crystal; case; method; remark; result
germanium (100) surface in the 2×1 reconstruction with one fluorine atom at each end of every dimer; etch step (*Ge)2(*GeF)GeF + H2O(g) → (*Ge)2GeF(OH) + *GeHF (H2O breaking the Ge-Ge dimer bond), 1.28 nm² cell; transition-state theory on rev-vdW-DF2//r2SCAN+rVV10; r2SCAN+rVV10 missed its lab check on barriers; "base-10 logarithm of the reaction rate in s⁻¹ per unoccupied site, starting from the gaseous reactant at 1 Torr and 25 °C 1.7; base-10 logarithm of the reaction rate in s⁻¹ per unoccupied site, starting from the gaseous reactant at 1 Torr and 250 °C 1.8; base-10 logarithm of the reaction rate in s⁻¹ per unoccupied site, starting from the gaseous reactant at 1 Torr and 600 °C 2.1; log₁₀[k(25 °C)/s⁻¹] for reaction from the adsorbed complex 2.4; log₁₀[k(250 °C)/s⁻¹] for reaction from the adsorbed complex 6.6; log₁₀[k(600 °C)/s⁻¹] for reaction from the adsorbed complex 8.9"
GaN (10-10) surface, NH2:Ga = 1:1 and H:N = 1:1 in the top layer, NH2 on Ga and H on N; "reaction N-GaMe2* + NH2 → N-GaMe(NH2)* + Me (ligand's substitution by a radical; following N-H* + GaMe3 → N-GaMe2* + CH4; the grafted Ga is bonded to one N and one NH2 of the surface), 0.99 nm² cell"; transition-state theory on r2SCAN+rVV10; not checked against measurements; "log₁₀ of the rate of crossing the barrier from the gas, per free site, in s⁻¹, at p = 1 Torr and T = 100 °C -7.3; log₁₀ of the rate of crossing the barrier from the gas, per free site, in s⁻¹, at p = 1 Torr and T = 200 °C -5.2; log₁₀ of the rate of crossing the barrier from the gas, per free site, in s⁻¹, at p = 1 Torr and T = 300 °C -3.9; log₁₀ of the rate of crossing the barrier from the gas, per free site, in s⁻¹, at p = 1 Torr and T = 400 °C -2.9; lg(k/s⁻¹), adsorbed state → TS, at 100 °C -0.8; lg(k/s⁻¹), adsorbed state → TS, at 200 °C 1.7"
Si(100)-(2×1), with one H on each dimer atom; reaction Si-H* + TaCl5 → Si-Cl* + TaHCl4 (ligand's swap with surface hydrogen), 1.18 nm² cell; transition-state theory on rev-vdW-DF2//r2SCAN+rVV10; not checked against measurements; "base-10 logarithm of the forward reaction rate (s⁻¹ per vacant site) for the gaseous reactant at 1 Torr and 100 °C -3.1; base-10 logarithm of the forward reaction rate (s⁻¹ per vacant site) for the gaseous reactant at 1 Torr and 200 °C -2.4; base-10 logarithm of the forward reaction rate (s⁻¹ per vacant site) for the gaseous reactant at 1 Torr and 300 °C -1.9; base-10 logarithm of the forward reaction rate (s⁻¹ per vacant site) for the gaseous reactant at 1 Torr and 400 °C -1.6; log10(kf/s⁻¹) at 100 °C starting from the adsorbed pre-reaction complex -0.6; log10(kf/s⁻¹) at 200 °C starting from the adsorbed pre-reaction complex 2.1"
OH-terminated α-cristobalite SiO2(101) with 4.9 OH nm⁻² as single silanols; "reaction O-AlMeCl* + H2O → O-AlMe(OH)* + HCl (co-reactant's ligand exchange; following O-H* + AlMe2Cl → O-AlMeCl* + CH4; the grafted Al is bonded to one O and one OH of the surface), 1.63 nm² cell"; transition-state theory on r2SCAN+rVV10; "this method missed its lab check on barriers; a higher saddle may lie on the way"; "base-10 logarithm of the forward reaction rate (s⁻¹ per vacant site) for the gaseous reactant at 1 Torr and 300 °C 0.0; base-10 logarithm of the forward reaction rate (s⁻¹ per vacant site) for the gaseous reactant at 1 Torr and 400 °C 0.3; log10(kf/s⁻¹) at 100 °C starting from the adsorbed pre-reaction complex -4.6; log10(kf/s⁻¹) at 200 °C starting from the adsorbed pre-reaction complex -0.9; log10(kf/s⁻¹) at 300 °C starting from the adsorbed pre-reaction complex 1.4; log10(kf/s⁻¹) at 400 °C starting from the adsorbed pre-reaction complex 3.0"
(100) surface of LiF; ligand transfer F* + SOCl2 → Cl* + SOFCl, which hands Cl to a top Li atom (originally bonded to 5 F), 1.18 nm² cell; transition-state theory on r2SCAN+rVV10; "this method missed its lab check on barriers; a lower path may exist"; "log10 of the rate per vacant site in s⁻¹ for barrier crossing from the gas phase, 1 Torr and 150 °C -9.0; log10 of the rate per vacant site in s⁻¹ for barrier crossing from the gas phase, 1 Torr and 250 °C -7.2; log10 of the rate per vacant site in s⁻¹ for barrier crossing from the gas phase, 1 Torr and 350 °C -5.9; log10 of the rate coefficient in s⁻¹ for crossing the activation barrier from the adsorbed state, 150 °C -1.9; log10 of the rate coefficient in s⁻¹ for crossing the activation barrier from the adsorbed state, 250 °C 0.8; log10 of the rate coefficient in s⁻¹ for crossing the activation barrier from the adsorbed state, 350 °C 2.6"
(01-12) surface of InF3; ligand transfer F* + SiHCl(CH3)2 → H* + SiFCl(CH3)2, which hands H to a top In atom (originally bonded to 6 F), 1.17 nm² cell; transition-state theory on HSE06-D3(BJ)//r2SCAN+rVV10; "r2SCAN+rVV10 missed its lab check on barriers; other bonds change too; the products lie above the transition state"; "log10 of the rate per vacant site in s⁻¹ for barrier crossing from the gas phase, 1 Torr and 150 °C 3.2; log10 of the rate per vacant site in s⁻¹ for barrier crossing from the gas phase, 1 Torr and 250 °C 2.7; log10 of the rate per vacant site in s⁻¹ for barrier crossing from the gas phase, 1 Torr and 350 °C 2.3"
β-Si3N4(0001) surface with 6.0 NH2/nm² and 6.0 NH/nm²; "reaction N-WF3(NH2)2* + NH3 → N-WF2(NH2)3* + HF (co-reactant's ligand exchange; following N-H* + WF6 → N-WF5* + HF and then N-WF5* + NH3 → N-WF4(NH2)* + HF and then N-WF4(NH2)* + NH3 → N-WF3(NH2)2* + HF; the grafted W is bonded to one N of the surface; one surface proton has also moved), 1.50 nm² cell"; transition-state theory on HSE06-D3(BJ)//r2SCAN+rVV10 with a ωB97M-V cluster correction; "r2SCAN+rVV10 missed its lab check on barriers; a higher saddle may lie on the way; the products lie above the transition state"; "base-10 logarithm of the forward reaction rate (s⁻¹ per vacant site) for the gaseous reactant at 1 Torr and 100 °C -4.1; base-10 logarithm of the forward reaction rate (s⁻¹ per vacant site) for the gaseous reactant at 1 Torr and 200 °C -2.6; base-10 logarithm of the forward reaction rate (s⁻¹ per vacant site) for the gaseous reactant at 1 Torr and 300 °C -1.6; base-10 logarithm of the forward reaction rate (s⁻¹ per vacant site) for the gaseous reactant at 1 Torr and 400 °C -0.9"